Simulation summary

* BaSrCaFeO₆ (F4̄3m): DFT-HSE06 mean atomic volume 13.4 Å^3/atom